{"formula": "MnIrCoAl", "sg": "F-43m", "xc": "r²SCAN", "density of states within about 0.2 eV of the Fermi level [states/eV per atom]": 0.486, "mean Fermi velocity [10⁵ m/s]": 2.111, "spin polarisation near the Fermi level [%]": 50.57, "shear modulus (Hill average) [GPa]": 110.7, "Young's modulus (Hill average) [GPa]": 281.2, "elastic constant C11 [GPa]": 297.1}
{"formula": "VZn2CdGa3", "sg": "C2/m", "xc": "r2SCAN+SOC", "density of states within about 0.4 eV of the Fermi level [states/eV per atom]": 0.305}
{"formula": "Cr2FeAl", "sg": "F-43m", "case": "(110) surface, 8.0 Å film", "xc": "PBEsol", "remark": "doubtful", "surface energy [J/m2]": 2.59}
{"formula": "Ti₄CdAg", "sg": "Pmmn", "xc": "PET-OMat-S (machine-learned potential)", "formation energy [eV/atom]": -0.08}